Simulation summary

At the r²SCAN molecular dynamics level, one impact of a neutral 56 eV Ar atom on (0001) facet of a graphite crystal (incidence: normal, impact parameters: 0.70 Å and 0.72 Å (two first-layer C atoms), slab temperature: 0 K, depth origin: topmost host atom, positive downward) (remark: one trajectory, not a mean) shows a projectile depth after 27.4 fs of -0.08 Å, a projectile depth after 38.1 fs of 0.57 Å, a projectile depth after 149.8 fs of 1.44 Å, a projectile depth after 326.8 fs of 1.43 Å, a projectile depth after 480.6 fs of -0.99 Å and a projectile depth after 693.3 fs of -2.45 Å. According to DFT (PBEsol), a (001) TiO2/ZrO2 SL (anatase) (2 and 2 cation planes in turn, stress-free, space group P21/m, the ideal anatase cell's axes a ≤ b, single domain at 0 K and fixed strain) (remark: the same calculation in r2SCAN+rVV10 missed its lab check) has a lowest principal static dielectric constant of 13.2, a median eigenvalue of the static permittivity tensor ε_s of 28.7 and a largest principal static dielectric constant of 43.7. At the PBEsol (partly with r²SCAN force constants) + T-matrix and Boltzmann transport level, Ga replacing C in 4H-SiC [P63mc, #186] (polytype 4H, C h-site, defect charge +2, spin 2S = 3, no carrier-phonon scattering, N_def = 1×10²⁰ cm⁻³, orientational average) (remark: the same calculation in r2SCAN missed its lab check on dopants that give free carriers; the defect's scattering is probably a little low; leaves out scattering by the defect's spin or reorientation; from a small supercell, whose images affect the defect strongly) shows a lattice thermal conductivity κ_L at 200 K of 239 W/(m·K), a lattice thermal conductivity κ_L at 400 K of 117 W/(m·K) and a lattice thermal conductivity κ_L at 600 K of 82.6 W/(m·K). According to r²SCAN+rVV10, a free-standing HfO2 slab (parent phase: polar orthorhombic Pca21, orientation: (101), cation layers: 16) (polar axis along c, clean surfaces, labeled by the as-cut polarization) (remark: not checked against measurements; the film left that phase as it relaxed, and what it became depends on the search; the phase may yet survive in DFT; a lower form may have been missed) has an average M–O_2c bond length on the positive polar face of 2.01 Å, a mean Bader charge q_B of μ_2-O at the surface on the positive side of the polarization of -1.28 e, an average M–O_3c bond length on the positive polar face of 2.12 Å and a mean Bader charge q_B of μ_3-O at the surface on the positive side of the polarization of -1.33 e. According to ωB97M-V//ωB97X-D3(BJ), the gas-phase ion-pair formation e⁻ + SiF3(Me-amd) → SiF3⁻ + Me-amd⁺ (rearranged) + e⁻ (Me-amd: N,N'-dimethylacetamidinato) (remark: not checked against measurements) has a thermodynamic threshold (T = 0 K) of 10.43 eV. At the r2SCAN meta-GGA level, an O atom (bonded to 2 In, 1 Ga and 1 Zn; 2.88 Å from the defect) at interstitial H (charge -1; as H on metal; nearest metals Ga at 1.5 Å, Zn at 2.3 Å, Ga at 2.5 Å, Ga at 2.9 Å and Zn at 3.0 Å) in glassy InGaZnO4 (remark: such values missed their lab check; a learned potential made the glass; the structure isn't a minimum in HSE06; usually not the lowest form at this charge) shows a C_Q(¹⁷O) of 2.92 MHz and an EFG asymmetry parameter η of 0.50. According to DFT (PBEsol), O on N's site in wurtzite AlN [P63mc] (charge -1, O relaxed off the site) has an on-site force constant of O along the softest direction of 5.5 eV/Å², an on-site IFC of O (intermediate axis) of 17.4 eV/Å² and an on-site force constant of O along the stiffest direction of 27.3 eV/Å². At the ωB97M-V//ωB97X-D3(BJ) level, the gas-phase ion-pair formation e⁻ + SnH3(vinyl) → SnH3⁻ + C2H3⁺ + e⁻ (remark: not checked against measurements) shows a thermodynamic threshold (T = 0 K) of 9.81 eV. According to B2GP-PLYP-D3(BJ)//ωB97X-D3(BJ), the gas-phase electron-impact dissociative ionization e + InH2(NH2) → InH(NH2)⁺ + H + 2e (remark: not checked against measurements; a structure keeps a stray imaginary mode) has a thermodynamic threshold (T = 0 K) of 9.58 eV. According to PBE0-D3(BJ), the gas-phase reaction Te(NMe2) → Te + NMe2 (remark: not checked against measurements; spin-orbit coupling is treated only roughly) has a bond-breaking enthalpy at 298 K of 187.4 kJ/mol and a ΔS(298 K, 1 bar) for the reaction of 131 J/(mol K). According to a collision-limit estimate on CCSD(T)//PBE0-D3(BJ), the gas-phase reaction Zn(OEt)2 → Zn(OEt) + OEt (remark: not checked against measurements) has a log10 of the upper-bound first-order rate constant (s⁻¹) in the high-pressure limit at 200 °C of -20.6, a log10 of the upper-bound first-order rate constant (s⁻¹) in the high-pressure limit at 300 °C of -13.4 and a log10 of the upper-bound first-order rate constant (s⁻¹) in the high-pressure limit at 400 °C of -8.4. According to RPBE, a single iridium adatom on iridium (111) with chromium on a quarter of the top-layer lattice sites (remark: not checked against measurements; the program warned about an electronic state; the added element's arrangement is assumed) has an E_d (hopping, easiest direction) of 0.464 eV. According to ωB97X-D3(BJ), the transition state of the gas-phase reaction SiCl3(CH2CH2CH3) + SiH3NHSiH3 → SiCl2(N(SiH3)2)(CH2CH2CH3) + HCl (singlet path; second reactant: a molecular model of an imide bridge; surface modeled: silicon nitride) has a breaking silicon–chlorine bond distance of 2.82 Å, an order of the breaking silicon-chlorine bond from Mayer analysis of 0.35, a breaking hydrogen–nitrogen bond distance of 1.09 Å, an order of the breaking hydrogen-nitrogen bond from Mayer analysis of 0.67, a forming Si–N bond length of 1.82 Å and a Mayer's bond order for the nascent silicon-nitrogen bond of 0.89. At the r²SCAN+rVV10 level, bare IrO2(110) (remark: the thin slab distorts) shows a work function φ of 6.08 eV. At the r2SCAN meta-GGA level, a Ga atom (with a share of the trapped electrons; neighbours O at 1.86, 1.90 and 1.98 Å; nearest metal In at 2.62 Å; 3.84 Å from the defect) at interstitial H (charge -1; as a hydroxyl; nearest metals Zn at 2.4 Å, Zn at 2.5 Å, In at 2.6 Å, In at 2.6 Å and In at 2.7 Å) in amorphous multicomponent oxide with In, Ga and Zn cations in a mole ratio of 2:1:3 (remark: a learned potential made the glass; metals trap two of the electrons, and in HSE06 such forms are almost never as stable as charge +1; includes a lasting rearrangement of the glass) shows a defect-induced increase in the s-electron population of the atom's sphere of 0.12. According to PBE0-D3(BJ)//ωB97X-D3(BJ), the gas-phase dissociation ZnEt(vinyl) → ZnEt + C2H3 (remark: not checked against measurements) has a BDE at 0 K of 3.26 eV.